HgF2 [Fm-3m] | r²SCAN | ΔE$_f$: -1.61 eV atom⁻¹; vs lab value: formation enthalpy -100 kcal/mol (298 K)